{"formula": "Ca2PdAu", "sg": "Fm-3m", "case": "(110) surface, 5.0 Å film", "xc": "HISS+SOC", "remark": "doubtful: it includes the strain energy of another functional's geometry", "specific surface energy [J/m2]": 0.61}
{"formula": "MgLaY", "sg": "I4mm", "case": "In atom occupying a Mg lattice site (In_Mg), 1 in 9", "xc": "DFT-r2SCAN", "near-Fermi-level density of states (DOS, window half-width ≈ 0.4 eV) [states/eV per atom]": 1.176}